DFT results

## clean Si(001)-2×1, reaction SiH2Cl2(g) → SiH2Cl* + Cl* (dissociative adsorption; the two halves go to the two atoms of one dimer) at whichever two nearby dimer atoms give the lowest path (bare Si and bare Si), 2.36 nm² cell
r2SCAN+rVV10 results
d(Si–Si) at the TS (bond formed): 2.89 Å
transition-state interatomic distance of the Cl–Si bond made in the reaction: 2.34 Å
R(Si-Cl) in the transition-state geometry, bond broken: 2.19 Å
lower-bound estimate of the transition structure's imaginary frequency: 57 1/cm